First-principles data

Compound & System & Method & Remark & Lattice thermal conductivity at 300 K (1e17 defects/cm³) [W/(m K)] & Lattice thermal conductivity at 300 K (1e18 defects/cm³) [W/(m K)] & Lattice thermal conductivity at 300 K (1e19 defects/cm³) [W/(m K)] & Lattice thermal conductivity at 300 K (1e20 defects/cm³) [W/(m K)] \\
\hline
3C-silicon carbide & Zn substituting for Si, charge q = 0, 2S = 2 & PBEsol (partly with r2SCAN force constants) + T-matrix and Boltzmann transport & the same calculation in r2SCAN missed its lab check; leaves out scattering by the defect's spin or reorientation; may not be converged in the phonon mesh; rough, as its spin state depends on the k-points & 478 & 448 & 343 & 179 \\